Compound & Space group & Case & Functional & Result \\
\hline
In8P7Sb & P-4m2 & - & PET-OMAD-S (machine-learned potential) & bulk elastic modulus 61 GPa \\
β-InSe & P63/mmc & at 2 GPa & HSE06+D3 & frequency of the lowest Γ-point optical mode (negative values denote imaginary frequencies) 20.34 cm-1 \\